DFT results

Compound	Symmetry	Method	Result
monoclinic CsRbBeCl<sub>4</sub>	#11	r²SCAN+rVV10	nearest neighbours (Be–Cl) 2.02 Å; nearest neighbours (Rb–Cl) 3.19 Å; nearest neighbours (Cs–Cl) 3.50 Å
La3Zn2Si2	Immm	r²SCAN	nearest neighbours (Zn–Zn) 2.46 Å; nearest neighbours (Zn–Si) 2.50 Å; nearest neighbours (La–Zn) 3.19 Å
orthorhombic Fe<sub>5</sub>Pt<sub>6</sub>Ge	#71	r²SCAN	nearest neighbours (Fe–Pt) 2.59 Å; nearest neighbours (Pt–Ge) 2.64 Å; nearest neighbours (Fe–Fe) 2.67 Å
tetragonal RbCoO<sub>2</sub>	#122	r²SCAN+U	nearest neighbours (Co–O) 1.85 Å; nearest neighbours (Rb–O) 2.92 Å